Simulation summary

## WMoAgAl5 (P4/mmm), +3.6% equibiaxial strain in (100), other strain components zero
LAK results
density of states within about 0.2 eV of the Fermi level: 0.126 states/eV per atom